Relaxed structures from a DFT study of Hf on Al's site near the interface of amorphous HfO2 on amorphous Al2O3

They can include metastable forms and reference structures, such as a clean host or a free molecule. Learned potentials proposed many of the starting structures, and made any amorphous part.

A periodic cell (Al103Hf81O316, net moment 1 μB), relaxed in HSE06:
500
Lattice="11 11 0 -11 11 0 0 0 23.3476" pbc="T T T"
Al 3.309 7.157 0.023
Al -3.214 16.767 0
Al 3.309 18.156 0.014
O 0.751 15.519 0.144
O 0.757 4.516 0.17
Hf 0.043 6.544 0.27
Hf 1.194 9.493 0.298
Hf 0.043 17.544 0.256
Hf 1.181 20.479 0.32
Hf -6.303 13.276 0.45
Hf 4.69 13.281 0.41
O -1.33 3.078 0.512
O 3.743 5.447 0.541
O -8.59 11.15 0.539
O 2.407 11.17 0.498
O -1.336 14.079 0.496
O 3.749 16.451 0.518
O -3.889 7.266 0.596
O 7.143 7.293 0.615
Hf -2.835 12.842 0.824
Hf 8.157 12.848 0.81
Hf -6.521 9.983 0.983
Hf 4.487 9.998 0.974
O 1.744 7.616 1.144
Hf -2.957 8.939 1.062
Hf 8.061 8.972 1.087
O 1.747 18.599 1.145
O -1.003 8.178 1.163
O -0.963 19.218 1.158
O -6.598 7.81 1.342
O 4.405 7.8 1.355
O -2.443 10.979 1.484
O 8.562 10.993 1.478
O -3.56 4.989 1.571
O 0.957 12.941 1.63
O -3.562 15.994 1.585
O 0.971 1.928 1.673
Hf -5.673 5.792 1.837
O -4.717 9.805 1.791
O 6.281 9.827 1.801
Hf 5.309 5.789 1.872
O 5.029 14.734 1.918
O -0.857 5.593 2.008
O -6.628 12.125 2.019
O 4.375 12.117 1.977
O -5.977 14.734 1.965
O -0.85 16.617 2.003
Hf 0.03 14.753 2.134
Hf 0.03 3.748 2.156
O 0.81 9.889 2.287
O 0.858 20.838 2.335
O 3.365 9.9 2.628
O -3.992 12.755 2.622
O 7.01 12.765 2.587
O -7.589 9.906 2.674
Hf -8.727 11.673 2.743
Hf 2.257 11.685 2.701
O 1.606 15.412 3.005
O 1.584 4.406 3.078
Hf 2.849 7.954 3.058
Hf 2.854 18.968 3.057
Hf -0.402 8.403 3.152
O -2.617 9.038 3.156
O 8.376 9.033 3.173
Hf -0.389 19.337 3.158
Hf -2.593 5.266 3.31
Hf -3.693 10.876 3.343
Hf -2.602 16.252 3.314
O 3.871 17.262 3.338
O 3.847 6.232 3.362
Hf 7.277 10.892 3.377
O -1.523 3.47 3.528
O -4.444 6.453 3.468
O -1.52 14.463 3.51
O -4.451 17.438 3.495
O 1.087 7.225 3.631
Hf 5.196 13.593 3.619
O 1.119 18.168 3.644
Hf -5.808 13.584 3.662
O -7.642 12.802 4.107
O 3.364 12.801 4.054
O -1.628 6.971 4.157
O -1.645 17.947 4.169
O -3.984 14.98 4.321
O 6.99 14.972 4.29
O -9.872 11.82 4.407
O 1.107 11.867 4.351
O -2.16 11.566 4.496
O 8.872 11.551 4.453
O 4.424 15.203 4.545
Hf 2.529 5.088 4.645
O -6.566 15.183 4.615
Hf 2.517 16.126 4.58
Hf -3.588 7.927 4.705
Hf 7.385 7.917 4.715
O -4.697 9.737 4.732
O 6.295 9.714 4.759
O -7.87 8.432 4.973
O 3.125 8.451 4.954
O -0.32 9.185 4.986
O 6.35 12.5 5.044
Hf -2.716 13.514 5.041
Hf 8.26 13.494 5.002
O -0.317 20.136 4.983
O -4.675 12.579 5.159
Hf -5.311 5.531 5.499
Hf -0.359 11.144 5.47
Hf 10.628 11.09 5.471
O 1.743 14.49 5.501
O 1.729 3.46 5.575
Hf -5.312 16.519 5.58
O -3.291 6.016 5.682
O -5.332 7.533 5.792
O 5.639 7.521 5.812
O -3.318 17.034 5.762
O 1.298 6.118 6.021
Hf -6.443 9.238 6.001
Hf 4.525 9.222 6.034
O -6.959 11.201 6.044
O 4.035 11.188 6.016
Hf -8.522 12.556 6.033
Hf 2.494 12.593 5.973
O 1.269 17.085 6.018
Hf -0.539 7.204 6.104
Hf -0.586 18.161 6.106
O -0.867 2.04 6.221
O -0.991 5.099 6.184
O 8.487 8.546 6.228
O -2.504 8.569 6.217
O -0.837 13.1 6.21
O -1.018 16.083 6.159
O 3.766 5.596 6.648
O 3.761 16.618 6.568
O 1.288 11.043 6.735
O 4.139 13.725 6.731
O -3.026 3.194 6.823
O -9.739 10.982 6.798
O -6.921 13.725 6.846
O -2.996 14.195 6.877
Hf 0.528 15.036 7.002
Hf 0.486 3.984 7.054
Hf -5.526 12.231 7.19
Hf 5.442 12.195 7.184
O 0.797 8.255 7.346
O 0.772 19.218 7.349
O -4.804 5.024 7.422
O 9.722 10.607 7.372
O -1.24 10.666 7.374
O 7.5 11.782 7.439
Hf -2.668 5.129 7.454
Hf 7.771 9.786 7.546
Hf -3.177 9.856 7.519
O -3.472 11.842 7.535
O -4.829 15.978 7.489
Hf -2.679 16.096 7.515
O -5.235 10.068 7.642
Hf 2.4 17.943 7.641
Hf 2.374 6.92 7.697
O 5.734 10.028 7.673
O -7.383 8.636 7.817
O 1.596 13.38 7.819
O 1.508 2.304 7.891
O -1.465 6.933 7.872
O 3.597 8.616 7.851
O -1.496 17.895 7.875
Hf -1.796 12.832 8.138
Hf 9.14 12.765 8.079
Hf 4.488 15.191 8.143
Hf -6.538 15.195 8.248
O 1.516 5.109 8.315
Hf 0.573 10.045 8.334
O 1.531 16.186 8.316
O -1.126 3.69 8.421
O -1.003 14.777 8.44
Hf 0.473 20.975 8.353
O -7.165 11.707 8.629
O 3.87 11.735 8.61
O 5.665 13.601 8.702
O -5.341 13.582 8.774
O 3.998 16.985 9.24
O 3.94 5.973 9.333
O -2.764 9.242 9.298
O 8.213 9.159 9.32
O -0.369 0.785 9.39
Hf -6.729 9.844 9.382
Hf 4.216 9.86 9.433
O -0.241 11.879 9.363
O -2.686 5.593 9.533
Hf -8.676 12.614 9.612
Hf 2.317 12.685 9.604
O 3.191 14.576 9.634
O -2.727 16.5 9.556
O 3.033 3.536 9.702
O 1.697 7.154 9.704
O -9.01 10.352 9.741
O 2.071 10.41 9.658
O 8.044 13.37 9.747
O 1.827 18.21 9.746
O -2.718 13.47 9.825
Hf -1.665 7.478 9.879
O -0.261 9.063 9.931
Hf -1.684 18.302 9.879
O -5.252 8.469 10.011
O -0.208 19.825 9.96
O 5.699 8.467 10.124
Hf 2.008 5.19 10.332
O -5.185 11.025 10.343
Hf 2.103 16.21 10.265
Hf -1.901 3.928 10.412
O 5.864 11.008 10.367
Hf -1.536 14.984 10.51
O 0.145 4.318 10.609
O 0.732 14.788 10.584
Hf -5.279 13.103 10.736
Hf 5.778 13.112 10.666
Hf -6.34 7.007 10.844
Hf 4.605 6.996 10.934
O 3.386 8.675 11.036
Hf -3.817 9.716 11.04
O -5.491 15.084 11.012
O 5.653 15.101 11.001
O -0.536 17.066 11.001
O -7.472 8.743 11.051
Hf 7.19 9.644 11.075
O -7.195 12.607 11.238
O 3.842 12.615 11.177
Hf 1.464 19.644 11.203
O -0.355 6.95 11.326
Hf 1.275 8.453 11.291
Hf -0.566 11.467 11.33
O -2.844 7.922 11.418
Hf 10.404 11.482 11.366
O 1.286 1.607 11.547
O 1.36 12.403 11.534
O -2.652 18.912 11.518
O 8.446 11.137 11.738
O -2.563 11.207 11.678
O -1.249 2.44 11.768
O -0.949 13.456 11.865
O 3.176 17.01 11.924
O 3.065 6.093 11.998
O -2.691 4.723 12.13
O 6.197 6.496 12.119
O -2.691 15.482 12.11
O -4.892 6.544 12.167
Al 0.753 14.066 12.203
Al -4.428 15.752 12.169
Al -4.449 4.821 12.26
O 0.204 9.907 12.321
O 0.227 20.933 12.295
Hf 0.487 3.44 12.385
O -4.311 13.112 12.576
O 6.735 13.148 12.561
Al 2.909 12.277 12.681
Al -8.134 12.387 12.748
Al -0.286 17.209 12.759
O 1.129 18.331 12.801
Al -3.615 7.522 13.012
O 6.833 9.124 13.028
O -4.233 9.249 12.987
Al -3.476 18.372 13.023
Al -0.448 6.693 13.068
Al 8.402 12.47 13.128
O 0.451 15.638 13.13
O 1.179 7.444 13.204
Al -2.627 12.425 13.168
O -8.726 10.753 13.348
O 2.18 13.891 13.331
O -0.438 4.955 13.412
O 2.284 10.708 13.403
O 2.169 3.064 13.518
O -0.826 0.832 13.599
O -0.947 11.747 13.644
O 4.493 11.699 13.554
O -1.907 17.381 13.606
Al 2.781 17.649 13.597
Al 2.804 6.683 13.716
O -6.603 11.82 13.67
O -2.064 6.999 13.805
O -4.326 15.566 13.938
O -4.233 4.596 13.999
Al -2.357 4.558 13.969
O -7.435 8.276 13.97
O 3.67 8.28 14.013
Al -10.437 10.691 14.014
Al 0.546 10.698 14.016
Al -2.537 15.57 14.017
Al 5.874 12.63 14.057
Al -5.141 12.653 14.11
O -2.079 2.829 14.247
O -2.169 13.844 14.244
Al 3.752 10.147 14.281
Al -7.282 10.167 14.28
O -3.78 11.558 14.449
O 7.266 11.562 14.419
O 4.423 16.873 14.419
O 4.464 5.902 14.462
Al 6.942 9.832 14.648
Al -4.096 9.819 14.672
Al 1.541 15.073 14.666
O 6.82 7.289 14.773
O -4.308 7.419 14.765
Al 1.779 3.985 15.039
Al -6.095 7.58 14.978
Al 4.998 7.584 15.022
Al -0.674 13.11 14.997
O 1.987 16.837 15.024
Al -0.61 2.079 15.051
O 2.091 5.74 15.133
O 0.922 12.22 15.086
Al 5.446 15.632 15.134
O 0.974 1.177 15.161
Al -5.541 15.64 15.178
O -5.758 9.604 15.283
O 5.315 9.567 15.335
O -0.074 9.658 15.298
O -0.098 20.645 15.268
O -5.611 13.807 15.409
O 5.35 13.787 15.354
O 0.097 3.7 15.547
O -0.071 14.789 15.469
O -2.704 9.225 15.594
O 8.29 9.196 15.611
O -2.361 5.179 15.744
Al -2.631 7.327 15.663
O -7.795 10.83 15.847
O 3.303 10.97 15.799
O -2.489 16.187 15.825
Al -2.734 18.323 15.899
O 2.536 14.257 15.969
Al 2.33 12.422 16.064
O 2.754 3.113 16.152
O -0.871 7.074 16.207
Al -8.657 12.299 16.205
O -0.972 18.088 16.241
O -1.338 12.2 16.337
O 9.647 12.178 16.335
Al -1.603 10.404 16.383
Al 9.364 10.398 16.408
Al -0.601 5.204 16.466
Al -0.683 16.197 16.468
Al 0.109 19.451 16.543
O -6.658 7.348 16.638
Al 0.15 8.457 16.56
O 4.351 7.317 16.676
Al 2.355 17.276 16.778
Al 2.443 6.284 16.885
O -5.083 15.912 16.914
O 5.908 15.937 16.857
Al -6.555 10.291 17.037
Al 4.452 10.38 17.042
Al 5.61 13.421 17.142
O 1.723 7.931 17.194
Al -5.399 13.372 17.178
O 1.689 18.934 17.154
Al -3.287 4.806 17.282
O 7.341 13.93 17.324
Al -3.299 15.678 17.346
O 0.886 5.5 17.385
O -3.501 7.071 17.373
O -3.674 13.866 17.389
O 0.807 16.532 17.357
O -5.568 11.694 17.458
O 5.471 11.745 17.486
O -3.593 18.181 17.489
O -2.91 10.972 17.647
O 8.061 10.974 17.638
Al -2.435 12.647 17.594
Al 8.524 12.664 17.565
Al -5.26 7.568 17.698
O -0.599 9.677 17.683
O -0.604 20.687 17.677
Al 5.66 7.62 17.819
O 2.583 12.614 17.77
Al 2.614 14.446 17.771
Al 2.703 3.364 17.932
O -8.409 12.529 17.893
O 3.263 16.214 17.902
O -1.282 4.461 17.98
O 3.308 5.171 18.004
O -5.381 9.279 17.959
O 5.541 9.33 18.042
O -1.338 15.432 17.987
O -7.952 10.062 18.248
O 3.006 10.121 18.186
O 4.491 14.198 18.384
Al 4.979 15.999 18.445
O -6.466 14.146 18.474
Al -5.971 15.97 18.52
Al 2.186 8.707 18.712
Al -4.125 10.287 18.669
Al 6.856 10.31 18.694
Al 2.179 19.653 18.695
O 1.238 14.568 18.946
O 1.263 3.532 18.999
Al 0.25 5.027 19.043
Al 0.22 16.051 19.025
O -1.838 2.08 19.123
O -3.32 5.144 19.053
O -5.568 6.608 19.124
O -3.35 16.136 19.083
O 5.405 6.6 19.202
Al -2.941 6.998 19.241
Al 2.73 11.546 19.247
O -1.828 13.082 19.16
Al -0.258 10.389 19.263
Al -8.246 11.474 19.343
Al -2.976 18.011 19.286
Al -0.253 21.379 19.271
O -1.24 6.972 19.546
O -3.344 8.869 19.467
O 7.638 8.896 19.505
O 0.898 11.666 19.532
O -1.264 17.953 19.543
Al -2.128 3.871 19.569
O -10.082 11.622 19.617
Al -2.135 14.869 19.608
O 0.761 9.026 19.726
O 0.748 19.996 19.7
O 3.121 7.924 19.945
O 1.157 6.271 19.977
O -7.886 7.905 19.95
O 1.143 17.276 19.961
O -4.254 11.429 20.115
O 6.741 11.45 20.123
Al 1.066 2.297 20.241
Al 1.043 13.331 20.188
O 2.792 13.013 20.3
O -5.599 15.457 20.323
O 5.382 15.47 20.256
O -1.511 10.807 20.405
O 9.489 10.81 20.399
O -8.184 12.987 20.367
Al 4.016 14.238 20.375
Al 0.059 7.583 20.477
O 3.811 10.656 20.535
Al -2.703 12.3 20.544
Al 8.301 12.312 20.528
Al -6.961 14.215 20.454
Al 0.04 18.575 20.47
O -0.683 4.238 20.555
O -7.165 10.63 20.589
O -0.681 15.259 20.552
Al 2.732 6.312 20.788
Al 2.717 17.312 20.777
O -3.104 14.072 20.902
O 7.88 14.076 20.855
Al -5.227 6.118 20.96
Al 5.766 6.122 21.019
O -3.686 6.995 20.992
O -3.698 18.012 21.027
O 3.023 4.536 21.146
Al 4.015 8.903 21.15
O 3.013 15.544 21.117
Al -3.708 8.731 21.178
Al 7.274 8.754 21.211
Al -6.966 8.866 21.157
Al -5.656 11.293 21.289
Al 5.31 11.323 21.255
O 5.098 13.268 21.41
O -5.866 13.249 21.46
O -5.288 9.374 21.554
O 5.686 9.391 21.551
Al 6.419 14.508 21.635
O -6.638 6.971 21.717
O 4.344 6.972 21.736
Al -4.563 14.512 21.685
O 0.501 2.421 21.929
O 0.488 13.426 21.889
Al -1.454 10.648 22.144
Al 9.55 10.663 22.143
O 0.107 8.107 22.199
O 0.097 19.101 22.188
O -2.53 12.018 22.326
O 8.497 12.047 22.309
Al -0.619 14.88 22.345
Al -0.615 3.877 22.356
O -4.586 5.114 22.39
O 1.949 6.344 22.426
O -2.589 9.318 22.426
O 8.406 9.345 22.439
O -4.583 16.123 22.436
O 1.95 17.348 22.415
O -1.549 5.545 22.727
O -1.555 16.549 22.726
O -7.864 8.964 22.781
O 3.142 8.972 22.78
Al 2.505 4.565 22.907
O -10.916 10.964 22.901
O 0.081 10.97 22.879
Al 2.506 15.568 22.884
O 5.166 11.397 23.026
O -5.817 11.387 23.061
O -8.165 13.8 23.246
O 2.825 13.807 23.213
Al 1.351 1.552 23.293
Al -3.221 5.746 23.32
Al 1.344 12.562 23.252
O -4.371 13.747 23.339
O 6.622 13.737 23.288

A periodic cell (Al103Hf81O316, charge -1), relaxed in HSE06:
500
Lattice="11 11 0 -11 11 0 0 0 23.3476" pbc="T T T"
Al 3.312 7.156 0.02
Al -3.212 16.763 0.009
Al 3.309 18.157 0.014
O 0.752 15.519 0.145
O 0.759 4.518 0.174
Hf 0.042 6.545 0.279
Hf 1.197 9.497 0.297
Hf 0.042 17.544 0.258
Hf 1.178 20.48 0.32
Hf -6.304 13.272 0.45
Hf 4.692 13.279 0.407
O -1.331 3.079 0.513
O 3.743 5.444 0.54
O -8.593 11.15 0.537
O 2.406 11.175 0.487
O -1.338 14.077 0.496
O 3.749 16.452 0.516
O -3.896 7.265 0.598
O 7.151 7.293 0.612
Hf -2.837 12.839 0.825
Hf 8.157 12.846 0.803
Hf -6.526 9.984 0.987
Hf 4.487 9.998 0.969
O 1.746 7.621 1.136
Hf -2.963 8.938 1.066
Hf 8.06 8.976 1.083
O 1.746 18.601 1.142
O -1.014 8.17 1.169
O -0.965 19.218 1.155
O -6.601 7.812 1.342
O 4.407 7.792 1.355
O -2.445 10.977 1.481
O 8.565 10.993 1.468
O -3.561 4.988 1.576
O 0.959 12.944 1.629
O -3.568 15.991 1.591
O 0.97 1.93 1.672
Hf -5.675 5.792 1.839
O -4.722 9.807 1.793
O 6.28 9.827 1.798
Hf 5.299 5.782 1.881
O 5.025 14.733 1.912
O -0.86 5.587 2.01
O -6.633 12.12 2.018
O 4.37 12.112 1.972
O -5.984 14.727 1.965
O -0.856 16.613 2
Hf 0.028 14.754 2.137
Hf 0.029 3.749 2.166
O 0.794 9.9 2.277
O 0.847 20.846 2.33
O 3.349 9.896 2.606
O -4 12.75 2.612
O 6.997 12.759 2.564
O -7.601 9.903 2.674
Hf -8.736 11.672 2.747
Hf 2.255 11.686 2.7
O 1.599 15.416 3.013
O 1.576 4.405 3.095
Hf 2.847 7.946 3.054
Hf 2.847 18.963 3.058
Hf -0.41 8.416 3.157
O -2.624 9.04 3.159
O 8.371 9.034 3.169
Hf -0.401 19.348 3.16
Hf -2.595 5.263 3.321
Hf -2.607 16.25 3.323
O 3.86 17.255 3.33
O 3.841 6.224 3.368
Hf -3.702 10.876 3.352
Hf 7.268 10.896 3.38
O -1.524 3.47 3.536
O -4.45 6.45 3.468
O -1.522 14.461 3.513
O -4.458 17.434 3.493
O 1.076 7.236 3.612
Hf 5.197 13.591 3.614
O 1.106 18.179 3.638
Hf -5.812 13.577 3.663
O -7.649 12.798 4.108
O 3.363 12.801 4.051
O -1.629 6.972 4.157
O -1.648 17.947 4.163
O -3.99 14.968 4.316
O 6.984 14.96 4.281
O 8.872 11.548 4.44
O -9.88 11.819 4.408
O 1.107 11.863 4.352
O -2.157 11.563 4.489
O 4.427 15.202 4.544
O -6.565 15.174 4.616
Hf 2.522 16.118 4.591
Hf 2.527 5.077 4.672
Hf -3.588 7.92 4.707
Hf 7.38 7.915 4.71
O -4.708 9.725 4.726
O 6.291 9.708 4.757
O 3.125 8.476 4.932
O -7.87 8.419 4.972
O -0.318 9.184 4.995
O 6.353 12.48 5.015
Hf -2.718 13.507 5.041
Hf 8.258 13.487 5.008
O -0.327 20.135 4.987
O -4.671 12.557 5.143
Hf -5.303 5.521 5.507
Hf -0.359 11.142 5.477
Hf 10.619 11.091 5.478
O 1.739 14.484 5.503
O 1.719 3.453 5.593
Hf -5.314 16.514 5.577
O -3.283 5.997 5.671
O -3.316 17.02 5.743
O -5.329 7.522 5.796
O 5.635 7.516 5.811
O 1.319 6.155 6.013
Hf -6.444 9.228 6.002
Hf 4.516 9.214 6.041
O -6.965 11.189 6.04
O 4.034 11.184 6.011
Hf -8.527 12.546 6.04
Hf 2.495 12.587 5.975
O 1.272 17.085 6.015
Hf -0.529 7.197 6.113
Hf -0.583 18.16 6.106
O -0.886 2.027 6.226
O -0.974 5.1 6.198
O 8.479 8.532 6.226
O -2.511 8.569 6.215
O -0.843 13.095 6.216
O -1.016 16.077 6.159
O 3.764 5.581 6.644
O 3.759 16.61 6.57
O 1.283 11.042 6.738
O 4.142 13.725 6.724
O -3.056 3.189 6.814
O -9.746 10.97 6.794
O -6.926 13.712 6.839
O -3.004 14.19 6.872
Hf 0.524 15.027 7.007
Hf 0.471 3.949 7.087
Hf -5.534 12.221 7.193
Hf 5.436 12.191 7.187
O -4.8 5.033 7.433
O 0.788 8.253 7.373
O 9.711 10.592 7.366
O -1.246 10.662 7.374
O 7.488 11.77 7.421
O 0.77 19.216 7.35
Hf -2.659 5.12 7.473
Hf -3.177 9.846 7.526
Hf 7.766 9.774 7.543
O -3.478 11.834 7.534
O -4.824 15.982 7.482
Hf -2.681 16.092 7.511
O -5.235 10.056 7.636
Hf 2.396 17.942 7.648
Hf 2.362 6.901 7.738
O 5.73 10.02 7.672
O -7.381 8.629 7.818
O 1.599 13.377 7.819
O 1.501 2.274 7.906
O -1.473 6.937 7.87
O 3.589 8.611 7.851
O -1.5 17.889 7.87
Hf -1.807 12.825 8.144
Hf 9.109 12.755 8.099
Hf 4.491 15.191 8.148
Hf -6.545 15.201 8.239
O 1.501 5.089 8.309
Hf 0.567 10.043 8.346
O 1.515 16.186 8.319
O -1.17 3.672 8.404
O -1.013 14.765 8.441
Hf 0.462 20.981 8.362
O -7.153 11.696 8.626
O 3.879 11.738 8.599
O 5.662 13.603 8.698
O -5.34 13.584 8.757
O 3.998 16.982 9.24
O 3.945 5.983 9.311
O 8.213 9.149 9.316
O -2.76 9.23 9.3
O -0.409 0.763 9.395
Hf -6.725 9.837 9.383
Hf 4.219 9.861 9.431
O -0.263 11.88 9.362
O -2.678 5.593 9.539
O 2.072 10.441 9.64
Hf -8.645 12.624 9.634
Hf 2.328 12.68 9.607
O 3.186 14.581 9.632
O -2.729 16.494 9.552
O 3.056 3.532 9.678
O 1.672 7.144 9.724
O -9.01 10.349 9.738
O 1.837 18.205 9.749
O 8.022 13.35 9.754
O -2.753 13.474 9.825
Hf -1.66 7.462 9.889
Hf -1.686 18.297 9.878
O -0.2 19.797 9.949
O -5.253 8.462 10.011
O -0.264 9.092 9.966
O 5.702 8.479 10.123
O -5.166 11.02 10.327
Hf 2.097 16.206 10.268
Hf 1.986 5.143 10.379
O 5.869 11.013 10.358
Hf -1.882 3.918 10.454
O 0.084 4.33 10.539
Hf -1.543 14.978 10.511
O 0.723 14.782 10.588
Hf -5.236 13.105 10.717
Hf 5.811 13.113 10.663
Hf -6.344 7.002 10.847
Hf 4.602 6.994 10.914
O 3.383 8.688 11.015
Hf -3.812 9.706 11.041
O -5.477 15.079 11.004
O 5.652 15.101 11.004
O -0.54 17.054 10.998
O -7.471 8.741 11.054
Hf 7.195 9.647 11.074
O -7.16 12.6 11.236
O 3.85 12.615 11.17
Hf 1.461 19.654 11.202
O -0.364 6.961 11.348
Hf 1.278 8.422 11.312
Hf -0.552 11.427 11.326
O -2.855 7.907 11.414
Hf 10.399 11.526 11.383
O 1.307 1.618 11.541
O 1.359 12.396 11.532
O -2.645 18.912 11.519
O 8.438 11.136 11.73
O -2.549 11.191 11.676
O -1.261 2.441 11.789
O -0.966 13.433 11.855
O 3.173 17.001 11.928
O 3.098 6.146 12.005
O -2.7 4.742 12.142
O 6.201 6.496 12.111
O -2.69 15.482 12.111
O -4.904 6.544 12.178
Al 0.738 14.051 12.201
Al -4.428 15.756 12.167
Al -4.455 4.821 12.269
O 0.221 9.893 12.345
O 0.235 20.949 12.279
Hf 0.596 3.489 12.381
O -4.289 13.11 12.57
O 6.736 13.15 12.566
Al 2.916 12.277 12.675
Al -8.112 12.391 12.749
Al -0.288 17.205 12.755
O 1.126 18.328 12.796
Al -3.612 7.516 13.015
O 6.831 9.122 13.027
O -4.228 9.244 12.989
Al -3.479 18.372 13.018
Al -0.445 6.677 13.085
Al -2.601 12.434 13.15
Al 8.406 12.47 13.135
O 0.438 15.628 13.132
O 1.18 7.435 13.225
O -8.713 10.75 13.341
O 2.17 13.886 13.329
O -0.457 4.947 13.435
O 2.291 10.718 13.413
O 2.223 3.047 13.549
O -0.929 11.749 13.643
O 4.497 11.703 13.554
O 10.127 11.78 13.623
O -1.907 17.38 13.607
Al 2.78 17.649 13.596
Al 2.809 6.676 13.72
O -6.581 11.808 13.668
O -2.057 7.031 13.813
O -4.324 15.565 13.936
Al -2.341 4.538 13.966
O -4.235 4.59 14.006
O -7.431 8.271 13.972
O 3.667 8.285 14.028
Al -10.435 10.691 14.005
Al 0.555 10.697 14.024
Al -2.534 15.571 14.016
Al -5.122 12.649 14.102
Al 5.879 12.632 14.061
O -2.156 13.846 14.243
O -2.113 2.815 14.275
Al 3.759 10.149 14.284
Al -7.275 10.167 14.278
O -3.761 11.557 14.445
O 7.257 11.556 14.424
O 4.419 16.866 14.43
O 4.471 5.904 14.468
Al 6.947 9.829 14.647
Al -4.089 9.821 14.671
Al 1.54 15.07 14.663
O 6.824 7.292 14.773
O -4.308 7.413 14.77
Al -0.596 2.09 14.999
Al 1.785 3.976 15.049
Al -6.092 7.574 14.979
Al 4.998 7.584 15.025
Al -0.668 13.108 15.002
O 1.983 16.835 15.021
O 0.982 1.168 15.145
O 2.101 5.733 15.147
O 0.926 12.217 15.101
Al 5.449 15.626 15.14
Al -5.541 15.635 15.174
O -5.752 9.603 15.285
O 5.321 9.566 15.342
O -0.072 9.663 15.309
O -0.081 20.634 15.261
O -5.6 13.802 15.405
O 5.353 13.78 15.369
O -0.065 14.785 15.478
O 0.107 3.7 15.577
O -2.705 9.225 15.602
O 8.301 9.199 15.608
O -2.359 5.185 15.743
Al -2.624 7.324 15.658
O -7.787 10.833 15.847
O 3.317 10.977 15.804
O -2.486 16.183 15.827
Al -2.728 18.329 15.895
O 2.542 14.259 15.967
Al 2.341 12.425 16.064
O 2.764 3.11 16.165
O -0.867 7.074 16.213
Al -8.661 12.297 16.201
O -0.969 18.085 16.244
O -1.338 12.2 16.34
O 9.68 12.191 16.323
Al -1.6 10.402 16.385
Al 9.385 10.413 16.385
Al -0.595 5.2 16.464
Al -0.679 16.195 16.469
Al 0.113 19.449 16.539
O -6.657 7.348 16.64
Al 0.151 8.456 16.565
O 4.355 7.316 16.681
Al 2.36 17.275 16.775
Al 2.441 6.282 16.89
O -5.086 15.906 16.915
O 5.914 15.938 16.862
Al -6.55 10.291 17.034
Al 4.46 10.376 17.044
O 1.726 7.934 17.197
Al -5.399 13.373 17.174
Al 5.625 13.413 17.152
O 1.692 18.93 17.154
Al -3.278 4.809 17.282
O 7.352 13.931 17.333
Al -3.301 15.681 17.346
O 0.883 5.51 17.398
O -3.497 7.074 17.378
O -3.673 13.867 17.393
O 0.813 16.53 17.357
O -5.567 11.696 17.461
O 5.485 11.736 17.508
O -3.59 18.177 17.485
O 8.078 10.989 17.626
Al -2.434 12.648 17.595
Al 8.558 12.677 17.55
Al -5.256 7.568 17.697
O -0.6 9.675 17.69
O -2.909 10.974 17.651
O -0.596 20.692 17.667
Al 5.664 7.618 17.818
O 2.592 12.617 17.771
Al 2.62 14.448 17.769
Al 2.697 3.358 17.939
O -8.422 12.524 17.894
O 3.269 16.212 17.901
O -1.286 4.467 17.983
O 3.304 5.17 18.016
O -5.379 9.279 17.962
O 5.547 9.328 18.043
O -1.332 15.432 17.991
O -7.948 10.06 18.248
O 3.01 10.122 18.186
O 4.499 14.196 18.388
Al 4.986 15.998 18.445
O -6.468 14.143 18.477
Al -5.974 15.968 18.52
Al 2.189 8.709 18.713
Al -4.124 10.288 18.671
Al 6.86 10.328 18.672
Al 2.181 19.652 18.693
O 1.243 14.568 18.946
O 1.257 3.534 19.005
Al 0.246 5.032 19.048
Al 0.224 16.05 19.023
O -1.821 2.082 19.122
O -3.322 5.148 19.057
O -5.57 6.609 19.125
O -3.346 16.138 19.083
O 5.407 6.597 19.2
Al -2.937 7 19.239
Al 2.733 11.547 19.247
O -1.825 13.083 19.161
Al -0.256 10.389 19.267
Al -8.247 11.471 19.341
Al -2.972 18.017 19.279
Al -0.253 21.378 19.264
O -3.338 8.874 19.47
O 7.644 8.906 19.489
O 0.9 11.667 19.529
O -1.261 17.955 19.541
Al -2.128 3.873 19.568
O -1.237 6.974 19.552
O -10.08 11.616 19.625
Al -2.132 14.87 19.607
O 0.766 9.028 19.732
O 0.748 19.995 19.695
O 3.124 7.924 19.945
O 1.158 6.273 19.984
O -7.887 7.907 19.952
O 1.145 17.275 19.961
O -4.254 11.431 20.116
O 6.747 11.45 20.119
Al 1.065 2.293 20.241
Al 1.044 13.332 20.187
O 2.793 13.013 20.302
O -5.596 15.456 20.323
O 5.381 15.472 20.259
O -1.508 10.809 20.409
O 9.491 10.808 20.394
O -8.184 12.987 20.364
Al 4.016 14.238 20.373
Al 0.063 7.585 20.483
O 3.813 10.657 20.534
Al -2.701 12.3 20.543
Al 8.305 12.312 20.518
Al -6.959 14.214 20.452
Al 0.043 18.575 20.469
O -0.689 4.244 20.561
O -7.166 10.631 20.59
O -0.679 15.259 20.553
Al 2.736 6.311 20.788
O 7.873 14.073 20.843
Al 2.719 17.312 20.777
O -3.103 14.072 20.901
Al -5.224 6.12 20.96
Al 5.773 6.123 21.015
O -3.686 6.999 20.99
O -3.697 18.022 21.016
O 3.026 4.534 21.146
Al 4.02 8.903 21.147
O 3.013 15.544 21.116
Al -3.707 8.732 21.178
Al 7.279 8.764 21.196
Al -6.966 8.867 21.157
Al 5.315 11.323 21.249
Al -5.656 11.293 21.289
O 5.099 13.267 21.406
O 5.69 9.392 21.544
O -5.866 13.248 21.46
O -5.288 9.375 21.55
Al 6.419 14.509 21.631
O -6.637 6.972 21.716
O 4.349 6.97 21.734
Al -4.562 14.513 21.684
O 0.502 2.425 21.93
O 0.489 13.427 21.889
Al -1.457 10.648 22.149
Al 9.55 10.665 22.138
O 0.107 8.11 22.205
O 0.097 19.1 22.187
O -2.534 12.018 22.326
O 8.5 12.052 22.3
Al -0.619 14.881 22.346
Al -0.614 3.881 22.36
O -4.58 5.115 22.388
O 1.952 6.343 22.425
O -2.591 9.318 22.43
O 8.406 9.348 22.432
O -4.572 16.126 22.429
O 1.95 17.349 22.414
O -1.549 5.548 22.732
O -1.555 16.547 22.727
O -7.864 8.965 22.78
O 3.15 8.972 22.778
Al 2.504 4.564 22.905
O -10.916 10.966 22.896
O 0.079 10.971 22.879
Al 2.506 15.569 22.884
O 5.17 11.396 23.022
O -5.819 11.384 23.061
O -8.165 13.799 23.245
O 2.827 13.809 23.212
Al 1.35 1.554 23.293
Al -3.221 5.744 23.327
Al 1.344 12.565 23.251
O -4.373 13.749 23.338
O 6.622 13.738 23.281
